DFT results

PBEsol on HSE06 geometries gives a complex of iron on the gallium site and lithium on the gallium site in Ga1 N1 (charge 0, spin 5/2, about C1 symmetry, nucleus: Ga with 4 N at 1.94 to 1.95 Å, 3.21 Å from the atom with the most spin) (remark: the ground state is unsure; may be spin-contaminated; not a gapped ground state in this method; the isotropic part lacks core polarization) a ⁶⁹Ga isotropic hyperfine coupling of 17.1 MHz and a b(⁶⁹Ga) (axial hf term, A∥ = a + 2b) of 2.37 MHz.
r²SCAN on HSE06 geometries predicts that Li on Ga's site next to N on O's site in beta-Ga2O3 (space group C2/m) (charge +2, spin 1/2, on the Ga site with 4 O at a mean 1.84 Å and the O site with 3 Ga at a mean 1.87 Å, about C1 symmetry, nucleus: Ga with 6 O at 1.91 to 2.17 Å, 3.03 Å from the atom with the most spin) (remark: the isotropic part lacks core polarization; in a test radical the isotropic part was over 25% off the all-electron value) has a ⁶⁹Ga isotropic hyperfine coupling of 48.4 MHz and a b(⁶⁹Ga) (axial hf term, A∥ = a + 2b) of 4.50 MHz.